DFT results

Crystal	Symmetry	Case	Functional	Remark	Result
gaseous Si(OH)2(OEt)⁻	-	singlet, anion of: ethoxodihydroxosilicon	ωB97X-D3(BJ)	-	shortest center-to-ligand Si-O distance 1.733 angstrom; largest Si–O separation between centre and ligand 1.768 angstrom; minimum bond angle θ(O–Si–O) 92 °; θ_max(O–Si–O) 101 °
gaseous Si(OMe)3(OEt)⁺	-	doublet, cation of: ethoxytrimethoxysilane	ωB97X-D3(BJ)	-	shortest center-to-ligand Si-O distance 1.588 angstrom; largest Si–O separation between centre and ligand 1.775 angstrom; minimum bond angle θ(O–Si–O) 100 °; θ_max(O–Si–O) 119 °
silicon dioxide	P3121, #152	α-quartz type, relaxed shear deformation along [2-1-10] on (01-11)	r2SCAN	the indices depend on the axes' setting, which may be turned 180° about c from the usual one	shortest Si–O bond length at peak stress among bonds present in the unstrained crystal 1.59 angstrom; largest separation of initially neighbouring silicon and oxygen atoms at the highest stress reached 1.67 angstrom
gaseous Si(OH)2(OMe)⁺	-	singlet, cation of: dihydroxo(methoxo)silicon	ωB97X-D3(BJ)	-	shortest center-to-ligand Si-O distance 1.551 angstrom; largest Si–O separation between centre and ligand 1.571 angstrom; minimum bond angle θ(O–Si–O) 119 °; θ_max(O–Si–O) 121 °
gaseous Si(OMe)3(OAc)⁺	-	doublet, cation of: (acetato)trimethoxysilane	ωB97X-D3(BJ)	-	shortest center-to-ligand Si-O distance 1.583 angstrom; largest Si–O separation between centre and ligand 2.822 angstrom; minimum bond angle θ(O–Si–O) 48 °; θ_max(O–Si–O) 140 °